First-principles data

We ran r²SCAN-D4//ωB97X-D3(BJ) on the reactant complex of the gas-phase protolysis Si(CH3)3(N(CH3)2) + CH3CH2OH → Si(CH3)2(N(CH3)2)(OCH2CH3) + CH4 (singlet) (remark: not checked against measurements) and found that its enthalpy at 298 K relative to the separated reactants is -30.6 kJ/mol. When Cu on Ti's site in tetragonal SrTiO3 (I4/mcm) (net spin 2 μB at charge -1 and 1 μB at charge -2) is calculated with r²SCAN (remark: depends on the cell's size; may include a distortion of the host itself; such energies were too low in their lab check), the vertical emission energy if radiative (electron capture at charge -1) is 0.26 eV, the vertical photoionization energy (electron release from charge -2) is 1.91 eV, the vertical emission energy if radiative (hole capture at charge -2) is 0.39 eV and the vertical photoionization energy (hole release from charge -1) is 2.04 eV. We ran r²SCAN molecular dynamics on one impact of a neutral 25 eV Ar atom on (101) face of α-cristobalite SiO2 functionalized with 4.9 Si–H per nm² (perpendicular incidence, target point 0.1 Å from the highest Si, line 0.68 Å from H lying 1.3 Å above the top and 0.10 Å from Si lying at the top, substrate at 0 K) (remark: the total energy wasn't well conserved; one trajectory, not a mean) and found that its greatest recoil energy of any of the slab's Si atoms is 8.08 eV, its greatest recoil energy of any of the slab's O atoms is 4.09 eV and its greatest recoil energy of any of the slab's H atoms is 1.66 eV. When polar orthorhombic (Pca21) HfO2 with Y on 6.25% of the cation sites and W on 3.12% of the cation sites (stress-free, one quasi-random Hf29Y2WO64 cell, uniform polarization reversal with the polar and spacer layers swapping roles) is calculated with GGA-PBEsol (remark: not checked against measurements), the energy of the reversed state relative to the start, with the dopants left in place is 0.7 meV per formula unit and the spontaneous polarization (half the charge switched along c) is 53.6 μC/cm². When hydrogen interstitial (H_i) in a-In-Sn-Zn-O with In:Sn:Zn = 3:1:2 (S1 (145-atom structural model)) is calculated with HSE06 + transition-state theory with r²SCAN prefactors (remark: a learned potential made the glass; the activation energy is too high, to judge by measurements on In-Ga-Zn oxides), the log10 of the diffusivity's Arrhenius prefactor in cm²/s (charge +1, 100 to 400 °C) is -2.6. When the C_O–Nb_Zr complex in baddeleyite (zirconia) (charge 0, spin 1/2, on the O site with 4 Zr at a mean 2.21 Å, about C1 symmetry, nucleus: Zr with 6 O at 2.04 to 2.32 Å and 1 C at 2.27 Å, 2.27 Å from the atom with the most spin) is calculated with r²SCAN on HSE06 geometries (remark: not checked against measurements; this charge is never the stable one), the quadrupole coupling eQVzz/h of ⁹¹Zr is -26.6 MHz. When an O atom (bonded to 3 Ga; 3.49 Å from the defect) at interstitial H (charge -1; as a hydroxyl; nearest metals Ga at 2.4 Å, Ga at 2.5 Å, Ga at 2.7 Å, Ga at 2.7 Å and Ga at 2.8 Å) in amorphous Ga2O3 (a-Ga2O3) is calculated with r²SCAN (remark: not checked against measurements; a learned potential made the glass; metals trap two of the electrons; without the cell's charged background, about 0.2 eV higher per unit of positive charge; with the core hole its sign may differ), the initial-state O 1s binding-energy shift (relative to its element's mean in the defect-free film) is -0.50 eV and the initial-state O 1s binding-energy shift (relative to the same atom without the defect) is -0.08 eV. We ran r²SCAN on PBEsol geometries on random substitution of ruthenium by manganese in ruthenium (Ru) (P63/mmc) (3.1 for every 100 sites of the host lattice, starting from ferromagnetic order) (remark: some moments ended antiparallel, which may not be the lowest order; this functional tends to overestimate metals' moments) and found that its mean size of an atom's magnetic moment is 0.15 μB and its largest size of an atom's magnetic moment is 2.91 μB. When ZrO2 (polar orthorhombic, No. 29) doped with Ca and W on 3.12% and 3.12% of the cation sites respectively (zero pressure, single Zr30CaWO64 SQS realization, lowest switching path found with all atoms free to move independently, 32 f.u.) is calculated with DFT-LDA (remark: not checked against measurements), the switching barrier is 20.1 meV per formula unit. When the reaction Ga(C2H5)3(g) → Ga(C2H5)2* + C2H5* (dissociative adsorption; Ga(C2H5)2 goes to the N atom and C2H5 to the In atom) at two bonded surface atoms (bare In and bare N) on clean InN (10-10) (1.61 nm² slab cell) is calculated with transition-state theory on r²SCAN+rVV10 (remark: this method missed its lab check on barriers), the log10 of the rate constant of crossing the barrier in s⁻¹ (from the adsorbed state, 400 °C) is 11.7, the log10 of the rate constant of crossing the barrier in s⁻¹ (from the adsorbed state, 550 °C) is 11.9 and the log10 of the rate constant of crossing the barrier in s⁻¹ (from the adsorbed state, 700 °C) is 12.0. We ran r²SCAN+rVV10 on the reaction H(g) + H* → H2(g) (abstraction by a radical) at a surface C atom on H-covered (110) surface of diamond (1.07 nm² slab cell) and found that its zero-point correction to the activation barrier (from the adsorbed state) is -0.07 eV, its zero-point correction to the transition-state energy (relative to the separated reactants) is -0.06 eV, its zero-point correction to the adsorption energy before reaction is 0.01 eV and its zero-point correction to the reaction energy (from the separated reactants to the separated products) is -0.08 eV. We ran r²SCAN on an O atom (bonded to 3 In; to 4 In without the defect; 2.70 Å from the defect) at an O vacancy holding one H (charge -1; as H on metal; the missing O was bonded to 4 In; nearest metals In at 2.0 Å, In at 2.2 Å, In at 2.4 Å, In at 2.6 Å and Ga at 3.4 Å) in amorphous In-Ga oxide (In:Ga = 2:1) (remark: such values missed their lab check; a learned potential made the glass; it may ionize in a larger cell; metals trap two of the electrons, and in HSE06 such forms are almost never as stable as charge +1; includes a lasting rearrangement of the glass) and found that its quadrupole coupling C_Q of ¹⁷O is 4.23 MHz and its field-gradient asymmetry η is 0.45. When an ordered monolayer of the silanetriol C11H26O3Si (O-H* + R-Si(OH)3 → O-Si(OH)2R* + H2O, R = undecyl) on 4H-SiC(0001), with one OH on each top Si atom (3.49 molecules per nm², 2 per cell) is calculated with rev-vdW-DF2 (remark: this kind of calculation missed its lab check; on the hexagonally stacked one of this polytype's two terraces; such changes were mostly too negative; the silanes aren't cross-linked; the uncoated slab has two close forms, which differ in work function), the change in work function on coating (the step in the vacuum level, with no band bending) is 0.52 eV. When interstitial H near the interface of Si3N4 on Si(001) (0.4 Å into the amorphous Si3N4 from interface 1, bonded to 1 N at charge +1, bonded to 1 Si at charge -1) is calculated with HSE (remark: one site in one model), the net spin moment (charge state -1) is 0.00 μB, the length of the H atom's shortest bond, to Si (charge state -1) is 1.517 Å and the intrinsic atomic orbital (IAO) charge of the H atom (charge state -1) is -0.22 e. We ran rev-vdW-DF2//r²SCAN+rVV10 on the etch step *GeCl + HCl(g) → *GeCl-Cl + H (on 1 O) (HCl splitting its H-Cl bond; once the site has reacted with 1 HCl) on bare (110) surface of rutile GeO2 (periodic slab with a lateral area of 1.07 nm²) (remark: not checked against measurements; other bonds change too; sensitive to the slab's thickness) and found that its reaction energy (from the separated reactants to the product) is -1.27 eV. We ran r²SCAN+rVV10//rev-vdW-DF2 on the reaction Co(Me-amd)2* → Co(CH3NC(CH2)NCH3)(Me-amd)* + H* on Si-terminated CoSi2(111) precovered with 6.1 Co per nm² (1.49 nm² cell, Me-amd: N,N'-dimethylacetamidinate) (remark: the same calculation in rev-vdW-DF2 missed its lab check on clean surfaces' barriers; may include the slab's own magnetism; the program warned about an electronic state; may be bound too weakly, as this method favours another spin) and found that its activation barrier from the adsorbed reactant is 0.78 eV and its energy of the transition state relative to the gas-phase reactant is -3.27 eV.